A (110) slab of Sn5S6 [C2/m, no. 12] (terminated by S over Sn and S) was studied in r²SCAN+rVV10, where its directionally averaged tensile surface stress equals -0.3 N/m. Within r²SCAN+rVV10 with HSE06 band edges, a Zr-on-Sc substitution (Zr_{Sc}) in Sc2GeTe4 [C2/m, no. 12] (in the growth limit that most favours this defect) is found to have a formation energy with the Fermi level at midgap of 0.58 eV. A La–La defect pair (La_{Hf}–La_{Hf}) in hafnium orthosilicate [I41/amd, no. 141] was studied in PBE0, where its E(1+/0) - E_VBM equals 0.67 eV, its acceptor ionization energy (0/1-) equals 0.87 eV and its E(1-/2-) - E_VBM equals 1.17 eV. Within r²SCAN, the (100) surface of cubic perovskite BaMoO3 [Pm-3m] (ending in BaO over MoO2 and, on the other side, ending in MoO2 over BaO) is found to have an averaged surface energy E_surf of 1.28 J m-2 and an average tensile surface stress (τ11 + τ22)/2 of 3.1 N/m. Within r²SCAN, a (001) slab of CoFe7 [C2/m, no. 12] (terminated by half a plane of Fe over Fe, Fe, Fe and Co) is found to have a m_loc of the uppermost Fe sites of 3.05 μB and a m_loc of the uppermost Co sites of 1.94 μB. A (103) slab of SnMgCu2Te4 [I-4, no. 82] (terminated by Cu over Te and Mg, from the bulk band edges) was studied in r²SCAN+rVV10, where its electron affinity equals 4.95 eV. PtTa2S7 [C2/m, no. 12] was studied in r²SCAN+rVV10, where its exfoliation energy (E_exf) equals 21.2 meV Å⁻², its E_exfol/atom equals 66 meV/atom, its monolayer ionization energy equals 5.79 eV and its 1L electron affinity equals 5.55 eV. Within r²SCAN+rVV10 with HSE06 band edges, a Li-on-Cd substitution (Li_{Cd}) in CdErCsTe3 [Cmcm, no. 63] (in the growth limit that most favours this defect) is found to have a formation energy in the +1 charge state with the Fermi level at the valence band maximum of 1.17 eV, a formation energy in the 0 charge state with the Fermi level at the valence band maximum of 0.69 eV and a formation energy in the -1 charge state with the Fermi level at the valence band maximum of 0.73 eV.